DFT results

DFT-PBEsol predicts that the neutral V_Ga defect in 2H-copper gallium oxide (P63/mmc, #194) (32-atom host supercell, chemical potentials taken from the elemental phases) has a formation enthalpy of 6.86 eV.